- gas-phase dissociation ZnCl(acac) → ZnCl + acac, acac: acetylacetonato: B2GP-PLYP-D3(BJ)//ωB97X-D3(BJ) (remark: not checked against measurements) bond dissociation energy at 0 K 4.26 eV
- gaseous AsO2H, name: hydridodioxoarsenic: binary-encounter-Bethe (BEB) theory on Hartree-Fock orbitals with an ωB97M-V threshold (remark: not checked against measurements) electron-impact TICS at 100 eV 5.91 Å², electron-impact TICS at 200 eV 4.98 Å², electron-impact TICS at 500 eV 3.06 Å², electron-impact TICS at 1000 eV 1.89 Å²
- second transition state in the aqueous cleavage of the Al-O bond of Al(OH)2(H2O)-OSi(OH)3 (a cluster model of a silicate of Al) by HCl, 3 further explicit waters, etchant at 1 mol/L, its parts already together, a path on which the metal first binds the new group; at this point: H transfer: B3LYP-D4/C-PCM Al–O(leaving group) distance 1.918 Å, unsigned wavenumber of the imaginary mode 595 cm⁻¹
- tetragonal zirconium dioxide in P42/nmc, no. 137, W substitutional on Zr: r2SCAN with HSE06 band edges zero-phonon line for hole capture in charge state +1 3.42 eV, Franck-Condon shift dFC for capture of a hole by a center of charge +1 1.01 eV, average vibrational quantum for hole capture by a center of charge +1 76 meV, S (Huang–Rhys, lower bound) for h⁺ capture at q = +1 13.2, classical hole capture barrier from the configuration coordinate diagram (initial charge +1) 1.45 eV, emission FWHM at 300 K for hole capture in charge state +1 0.69 eV
- amorphous indium gallium zinc oxide with an atomic ratio of In:Ga:Zn = 10:1:1, In atom (bonded to 6 O; 3.73 Å from the defect) at an O vacancy holding two H (charge +2; as one H on metal and a hydroxyl; the missing O was bonded to 4 In; nearest metals In at 2.1 Å, In at 2.2 Å, In at 2.3 Å, In at 2.3 Å and In at 3.4 Å): r²SCAN (remark: such values missed their lab check, which had only other elements; a learned potential made the glass; the sign means little, as η is near 1) ¹¹⁵In quadrupole coupling C_Q (eQV_zz/h) -202 MHz, quadrupolar asymmetry parameter ηQ 0.95
- beta-gallium(III) oxide in C2/m, no. 12, Si-C pair (Si_{Ga}–C_{O}), charge -1, on the O site with 4 Ga at 1.87 to 2.07 Å and the Ga site with 4 O at 1.84 to 1.87 Å, atom: Ga with 1 C at 1.95 Å and 5 O at 1.97 to 2.24 Å, 2.0 Å from the defect: r²SCAN QTAIM atomic charge of Ga in the ground state 1.80 e, shift in the QTAIM atomic charge of Ga from its value in the defect-free crystal -0.20 e
- Bi_Se point defect in unsupported puckered 2D SnSe: rev-vdW-DF2 (remark: a carrier spreads over the cell; not checked against measurements) neutral-defect formation energy with μ_Bi and μ_Se from solid Bi and solid Se 1.72 eV
- OH⁻ attack on a GeH2(OH)-TeGeH3 cluster representing GeTe with Ge–Te bond rupture in aqueous medium, adduct-free direct pathway, 1 M etchant, 3 added explicit waters: LC-ωPBE-D3(BJ)/SMD//B3LYP-D4 (remark: this method missed its lab check; the change with temperature is unreliable) log10 of the Eyring rate constant per bond (s⁻¹) at 80 °C and 1 M etchant 3.4
- AlN in the NaCl (B1) structure containing 16.7% zinc and 16.7% titanium on the metal sites, no applied stress, one SQS realization with cell contents Al32Zn8Ti8N48: r2SCAN+rVV10 (remark: not checked against measurements) lattice parameter a 4.123 Å
- SiH2OH adsorbed on Si-terminated tetragonal WSi2(112): rev-vdW-DF2 (remark: some starts fell apart, so it may be short-lived) d_min(O–Si), adsorbate O to surface Si 1.81 Å, d_min(Si–W), adsorbate Si to surface W 2.52 Å, shortest Si-Si bond length at the adsorbate/surface interface 2.65 Å, internal O-H bond length of the adsorbate 0.98 Å, internal O-Si bond length of the adsorbate 1.89 Å, internal Si-H bond length of the adsorbate 1.50 Å
- 4H-silicon carbide, Cu substitutional on Si, Si(h) site, total magnetization 3 μ_B (q = 0) and 2 μ_B (q = -1): DD-r2SCAN (remark: such values missed their lab check) full width at half maximum of the emission band at 0 K for electron capture at charge 0 0.34 eV, emission FWHM at 0 K for hole capture in charge state -1 0.33 eV
- polar orthorhombic (Pca21) Hf0.5Zr0.5O2 with Ti on 3.12% of the cation sites, stress-free, single Zr16Hf15TiO64 special quasirandom structure, lowest-barrier path found without constraints for polarization reversal in 32 formula units: HSE06 on r2SCAN+rVV10 geometries (remark: not checked against measurements; its saddle is one of uniform reversal) polarization switching barrier 49.8 meV per formula unit
- monoclinic P21/c phase of HfO2 with 6.25% of its cations replaced by Sr, one adjacent cation plane after another along the c axis of the polar phase, and 3.12% of its O atoms removed for charge neutrality, relaxed lattice, Hf30Sr2O62 simulation cell: r²SCAN (remark: not checked against measurements) smallest of the three pseudocubic lattice parameters 5.158 Å, pseudocubic lattice parameter bpc, with apc ≤ bpc ≤ cpc 5.196 Å, long-axis lattice parameter of the pseudocubic cell 5.303 Å
- gaseous Rh(MeCp)(cod), name: (1,5-cyclooctadiene)(methylcyclopentadienyl)rhodium: binary-encounter-Bethe (BEB) theory on Hartree-Fock orbitals with an ωB97M-V threshold (remark: not checked against measurements; Hartree-Fock's electronic state may differ from DFT's) Maxwellian-averaged ionization rate coefficient at an electron temperature of 2 eV 1.7e-15 m³/s, Maxwellian-averaged ionization rate coefficient at an electron temperature of 3 eV 1e-14 m³/s, Maxwellian-averaged ionization rate coefficient at an electron temperature of 5 eV 5.6e-14 m³/s, Maxwellian-averaged ionization rate coefficient at an electron temperature of 10 eV 2.7e-13 m³/s
- amorphous InGaZnO4 of low density (4.75 g/cm³), Ga atom (bonded to 4 O; 3.40 Å from the defect) at interstitial H (charge -1; as H on metal; nearest metals Ga at 1.6 Å, In at 2.3 Å, Zn at 2.7 Å, Ga at 3.0 Å and Ga at 3.0 Å): HSE06 on r2SCAN geometries (remark: such values missed their lab check; a learned potential made the glass; usually not the lowest form at this charge; includes a lasting rearrangement of the glass) C_Q(⁷¹Ga) 25.9 MHz
- vacancy-compensated Al-doped Pca2₁ HfO2, Al on 6.25% of cation sites and vacancies on 1.56% of O sites, epitaxially strained to the (111) plane of the polar phase at -1% biaxial strain, in its own lowest-energy orientation, single Hf30Al2O63 SQS: PBEsol (remark: not checked against measurements) ΔE vs. polar Pca21 film 0.0 meV per formula unit